scheelite HoCrO4; a learned potential, quasi-harmonic to first order, on a structure that the potential relaxed and DFT didn't; coefficient of linear thermal expansion parallel to c at 300 K (machine learning force field) 10.0 ×10⁻⁶ K⁻¹
monoclinic TaPdPt2 (space group P2_1/m); PBEsol, Reuss's bound at 300 K; PBEsol-calculated K_Reuss at 300 K 267.7 GPa
hexagonal Ba3N (space group P6_3/mcm); r2SCAN+rVV10; crystallographic density Dx 3.96 g/cm3; atomization energy per atom 3.35 eV/atom
ScPa3N6 (space group R-3); r2SCAN meta-GGA (remark: without LO-TO splitting); highest optical phonon frequency at Γ 662 cm-1
cubic Be7B (space group Fm-3m); r2SCAN meta-GGA; magnetic moment 0.00 Bohr magnetons per atom
hexagonal Sr2Pd2GeP (space group P-6m2); r2SCAN+rVV10; average volume per atom 22.9 Å³ per atom
monoclinic Hg3Br2 (space group C2/m); HSE06 hybrid DFT; calculated minimum direct band gap 2.07 eV
monoclinic InTeI (space group P2_1/c); r2SCAN+rVV10; mh* along the heaviest direction 2.65 m_e; vertical energy spacing from the valence band edge to the next band below 0.09 eV; minimum interband spacing to the next-higher band over near-edge electron states 0.09 eV; minimum splitting between the top two valence bands near the VBM 0.00 eV; smallest effective mass of holes parallel to the layers 1.05 m_e; ratio of largest to smallest in-plane hole effective mass 1.4